Simulation summary

LuTc2SiC (space group Cmcm), partner: GaN(10-10) by r²SCAN+rVV10 with HSE06's edges → Φ$_{Bn}$ at the GaN(10$\bar{1}$0) interface (r2SCAN+rVV10, HSE06 band edges) 1.89 eV, r2SCAN+rVV10 p-type SBH with GaN(10$\bar{1}$0) using band edges from HSE06 1.36 eV